First-principles data

Na3Li3Sc2F12 (space group Ia-3d) was studied in r2SCAN, where its ε(0) equals 6.5.
Within HSE06, lutetium tantalate (space group I4_1/a) is found to have a computed minimum direct energy gap of 6.15 eV.
Mg2Ni3Be (space group R-3m) was studied in a learned potential, at 300 K with vibrations, on a structure that the potential relaxed and DFT didn't, where its volume at 300 K from a machine-learned potential including vibrational effects equals 12.68 Å³ per atom.
Cs3PtH3 (space group P4/mmm) was studied in r2SCAN+rVV10, where its net spin moment equals 0.00 μ_B/atom.